Calculated properties

crystal, theory, net magnetic moment μ [μ_B/atom]
skutterudite Sn3Ir2Te3, r2SCAN meta-GGA, 0.00